{"compound": "the gas-phase dissociation SeO2Cl → SeOCl + O", "method": "r2SCAN-D4//ωB97X-D3(BJ)", "remark": "not checked against measurements", "bond cleavage energy at 0 K [eV]": 2.65}
{"compound": "intermediate in the aqueous cleavage of the Si-O bond of Si-OH at a corner of the cube Si8O12, whose other corners bear H (a cluster model of SiO2) by HF", "system": "3 further explicit waters, etchant at 1 mol/L, associative path; at this point: adduct", "method": "B3LYP-D4/C-PCM", "Si-O bond distance (bond to the leaving group) [Å]": 1.793, "internuclear separation R(Si–F) of the new bond [Å]": 1.809, "angle of the new bond relative to the bond to the leaving group [degrees]": 178}
{"compound": "step in which adsorbed TaBr5 and adsorbed AlI2 react to give adsorbed TaBr4 and adsorbed AlBrI2 on Al-terminated Al3Ta(110)", "method": "optB88-vdW//rev-vdW-DF2", "remark": "this method puts whole depositions too far uphill", "reaction energy at infinite separation of the adsorbed species [eV]": -1.49}
{"compound": "amorphous Si3N4 with 4.3 NH2 and 4.3 NH per nm²", "system": "reaction Mo(CO)6 → Mo(CO)5* + CO at a full inhibitor layer of benzotriazole (bound by benzotriazole + NH2* → C6H4N3* + NH3; 3.4 per nm²), 1.16 nm² cell", "method": "optB88-vdW//r2SCAN+rVV10", "remark": "not checked against measurements; its edge-sharing tetrahedra may be unusually reactive; one patch of a glass that a learned potential made; the slab has a lower form", "energy of the adsorbed products relative to the separated reactants [eV]": 1.12, "energy of the separated products relative to the separated reactants [eV]": 1.26}
{"compound": "monoclinic ZrO2", "space_group": "P21/c", "system": "Re on Zr's site, in its lowest form at each charge", "method": "r2SCAN", "remark": "the supercell may bias an open shell's anisotropy; not checked against measurements", "lowest principal elastic dipole moment at charge 0 (positive sign: defect expands the lattice) [eV]": -8.2, "median of the three elastic dipole tensor eigenvalues for the defect with charge 0 (positive when the crystal tends to expand) [eV]": -0.5, "maximum eigenvalue of the elastic dipole tensor Pij for q = 0 (positive = expansive) [eV]": 3.5}
{"compound": "methylated amorphous SiO2 (a model of SiOCH), with 2.8 Si-CH3 and 1.4 OH per nm², carrying the product of O-H* + RuCp2 → O-Ru(C5H5)* + CpH", "system": "H2 adsorbed, 1.45 nm² cell", "method": "transition-state theory on ωB97M-V//r2SCAN+rVV10", "remark": "not checked against measurements; one patch of a glass that a learned potential made; the slab may have a lower form", "Arrhenius activation energy Ea,des for desorption of the intact molecule, T = 250 °C [eV]": 0.36, "decadic logarithm of the molecular desorption rate constant in s⁻¹ at 150 °C": 11.1, "decadic logarithm of the molecular desorption rate constant in s⁻¹ at 250 °C": 11.9, "decadic logarithm of the molecular desorption rate constant in s⁻¹ at 350 °C": 12.4, "decadic logarithm of the molecular desorption rate constant in s⁻¹ at 450 °C": 12.8}
{"compound": "substitutional Ge on the In site in freestanding InSe monolayer", "method": "rev-vdW-DF2", "remark": "not checked against measurements", "formation energy when neutral (from diamond-structure Ge and solid In) [eV]": 1.27}
{"compound": "gas-phase reaction Al(SMe)3 → Al(SMe)2 + SMe", "method": "a collision-limit estimate on ωB97M(2)//PBE0-D3(BJ)", "remark": "not checked against measurements", "maximum possible log10 k∞ at 200 °C, k∞ in s⁻¹": -21.4, "maximum possible log10 k∞ at 300 °C, k∞ in s⁻¹": -14.2, "maximum possible log10 k∞ at 400 °C, k∞ in s⁻¹": -9.1}
{"compound": "amorphous InGaZnO4 of low density (4.75 g/cm³)", "system": "Zn atom (bonded to 4 O; 3.97 Å from the defect) at an O vacancy (charge +2; the missing O was bonded to 1 In and 2 Ga; nearest metals In at 2.5 Å, Ga at 2.6 Å, Ga at 2.8 Å, Zn at 3.3 Å and Zn at 3.3 Å)", "method": "r2SCAN", "remark": "such values missed their lab check; a learned potential made the glass", "⁶⁷Zn NMR quadrupolar coupling parameter C_Q [MHz]": 25.6, "η (EFG)": 0.44}
{"compound": "gas-phase ligand exchange Pt(MeCp)(CH3)3 + AlH3 → PtH(MeCp)(CH3)2 + AlH2(CH3)", "method": "ωB97M-V//ωB97X-D3(BJ)", "remark": "not checked against measurements", "ΔHTS (298 K, singlet, step 2 of 2, vs. separated reactants) [kJ mol⁻¹]": -15.5}
{"compound": "HfO2(-111) (monoclinic, hydroxylated, terminal OH 2.3/nm², bridging OH 2.3/nm²)", "system": "band of the Hf-O stretch of OH bonded to Hf (mixed with the motion of the slab's own bonds; one mode per cell) at the reacting site before the step O-H* + HfBr4 → O-HfBr3* + HBr, 1.3 nm² cell", "method": "r2SCAN+rVV10", "remark": "such values missed their lab check in r2SCAN+rVV10; less sure, as it couples to atoms that were held", "harmonic vibrational wavenumber ν̃ [cm⁻¹]": 538}
{"compound": "amorphous In-Ga-Zn-O (In:Ga:Zn = 5:1:3)", "system": "Zn atom (neighbours O at 1.96, 1.96 and 2.01 Å; nearest metal Zn at 2.65 Å; 1.84 Å from the defect) with the most spin in its sphere at an O vacancy (charge +1; the missing O was bonded to 3 In and 1 Zn; nearest metals Zn at 1.8 Å, In at 2.1 Å, In at 2.2 Å, In at 2.8 Å and Zn at 3.0 Å)", "method": "r2SCAN", "remark": "not checked against measurements; a learned potential made the glass; it may ionize in a larger cell; the isotropic part lacks core polarization; this form is never the stable one in HSE06", "⁶⁷Zn Fermi contact coupling constant [MHz]": 239, "smallest-magnitude principal component of the zinc-67 hyperfine interaction [MHz]": 231, "⁶⁷Zn hyperfine tensor eigenvalue of second-largest magnitude [MHz]": 233, "largest-magnitude ⁶⁷Zn A-tensor principal component [MHz]": 253}
{"compound": "the gas-phase reaction Hf(NMe2)3(Me-amd) → Hf(NMe2)2(Me-amd) + NMe2", "system": "Me-amd: N,N'-dimethylacetamidinato", "method": "a collision-limit estimate on ωB97M-V//PBE0-D3(BJ)", "remark": "not checked against measurements", "maximum possible log10 k∞ at 200 °C, k∞ in s⁻¹": -22.8, "maximum possible log10 k∞ at 300 °C, k∞ in s⁻¹": -15.3, "maximum possible log10 k∞ at 400 °C, k∞ in s⁻¹": -10.0}
{"compound": "silyl-transfer reaction Al(CH3)2Cl + SiHCl3 → Al(SiCl3)(CH3)Cl + CH4 in the gas phase", "method": "ωB97X-D3(BJ)", "activation entropy at 298 K and 1 bar relative to the separated reactants on the singlet surface [J/(mol K)]": -163.0, "ZPE contribution to ΔH‡ relative to the separated reactants on the singlet surface [kJ mol⁻¹]": -0.7}
{"compound": "clean Ru(0001) surface", "system": "reaction [C2H3O2]* + Ru(EtCp)(NC4H4) → EtCp* + [C2H3O2]Ru(NC4H4)* (Ru(EtCp)(NC4H4) = (ethylcyclopentadienyl)(pyrrolyl)ruthenium) at a full inhibitor layer of acetic acid (bound by AcOH → C2H3O2* + ½ H2; 7.6 per nm²), 1.57 nm² cell, gas at 10 Pa", "method": "transition-state theory on optB88-vdW//r2SCAN+rVV10", "remark": "not checked against measurements; from a constrained structure, not a true saddle; the final products' energy is unknown; with estimated vibrations", "log10 of net reaction events per site per second at 150 °C, disregarding competing reactions": -88.0, "log10 of net reaction events per site per second at 250 °C, disregarding competing reactions": -71.4, "log10 of net reaction events per site per second at 350 °C, disregarding competing reactions": -60.1}
{"compound": "lone Hf atom on free-standing graphene with a 4-vacancy cluster comprising one C site and its three adjacent sites", "system": "where it lands", "method": "r2SCAN+rVV10", "Bader charge on the Hf atom [e]": 2.18, "Hirshfeld magnetic moment of Hf [μ_B]": 0.00, "total magnetic moment [μ_B]": 0, "nearest-neighbor Hf–C distance [Å]": 2.26}